SnGe3 (R3m), -2% uniaxial strain along [0001] by PET-MAD-S 1.6 (machine-learned potential) -> volume 25.9 Å³/atom
MoZrN2 (P-6m2), on the lattice of HfZrN2 by PBE -> density of states within about 0.2 eV of the Fermi level 0.726 states/eV per atom, mean Fermi velocity 3.048 10⁵ m/s
ScTaInC (P-6m2), P-6m2 order with 33% unlike pairs by PBE -> volume 16.9 Å³/atom
Al8As7P (Pmm2) by MS2 -> calculated band gap 1.73 eV
HgZnSe2 (P3m1), +0.5% biaxial strain in the (0001) plane by PET-OMAD-S (machine-learned potential) -> volume 25.6 Å³/atom
Ti4Al2CN (P-3m1), -0.5% uniaxial strain along [1-100] by PBEsol -> volume 13.2 Å³/atom
HfMoS4 (Cm) by PET-MAD-S 1.6 (machine-learned potential) (remark: doubtful: it includes the strain energy of another functional's geometry) -> formation energy -1.22 eV/atom
Hf2TiSnS8 (Cm), +1.5% biaxial strain in the (100) plane by MACE-MPA-0+D3(BJ) (machine-learned potential) -> volume 21.4 Å³/atom